Calculated properties

a-SiO2 (1.4 free OH nm⁻²), etch step (*O)Si(OH)3 + H2O(g) → *OH + Si(OH)4(g) (H2O breaking the last Si-O back bond; once the site has reacted with 2 H2O), at the Si that starts bonded to O at 1.61, O at 1.63, O at 1.63 and O at 1.63 Å, whose 1.63 Å bond breaks, 1.45 nm² cell; transition-state theory on RPBE//r²SCAN+rVV10 (remark: r2SCAN+rVV10 missed its lab check on barriers; one patch of a glass that a learned potential made; one site of one small amorphous model; the reference surface relaxed to a lower form; the surface is metastable, as it has a lower form); log10 of the rate of crossing the barrier in s⁻¹ (from the gas at 1 Torr, per free site, 25 °C): -21.7; log10 of the rate of crossing the barrier in s⁻¹ (from the gas at 1 Torr, per free site, 250 °C): -11.8; log10 of the rate of crossing the barrier in s⁻¹ (from the gas at 1 Torr, per free site, 600 °C): -6.4; log10 of the rate constant of crossing the barrier in s⁻¹ (from the adsorbed state, 25 °C): -16.5; log10 of the rate constant of crossing the barrier in s⁻¹ (from the adsorbed state, 250 °C): -4.4; log10 of the rate constant of crossing the barrier in s⁻¹ (from the adsorbed state, 600 °C): 2.0